According to r²SCAN, KPtGe (Pnma) has a width of the photon-energy range with indefinite permittivity of 0.00 eV, a metric chroma (C*) of 6, a CIE 1976 lightness (L*) of 79, an a* of -1, a b* component in CIE L*a*b* color space of 6 and a minimum plasma energy over polarizations of 3.49 eV.

According to r²SCAN, B4 Ca1 Ni4 (P4$_{2}$/nmc, no. 137) has a ρ of 6.01 g/cc, a cohesive energy per atom of 5.37 eV/atom and a N(E$_{F}$) of 0.472 per eV per atom.

At the a calculation of effective masses (r2SCAN on HSE06's structure, without spin-orbit coupling) level, BaSrBiTaO6 (Pc) shows an absolute VBM offset between spin channels of 0.00 eV.

According to an optimally tuned hybrid (PBE-based), CdSiP2 (Pca21) has a SR exact-exchange weight from optimal tuning of 24.0 % and a spread Ω of the Wannier function used in the optimal tuning of 2.99 Å².